First-principles data

Formula & Symmetry & System & Method & Remark & Total spin population on the F atoms [electrons] & Total spin population on the O atoms [electrons] & Total spin population on the P atoms [electrons] & Total spin population on the Si atoms [electrons] \\
\hline
α-quartz SiO$_{2}$ & P3$_{2}$21 & P-F pair (P$_{Si}$–F$_{O}$), charge -1, spin 1/2, about C1 symmetry & PBEsol on HSE06 geometries & this charge is never the stable one & 0.04 & 0.30 & 0.39 & 0.27 \\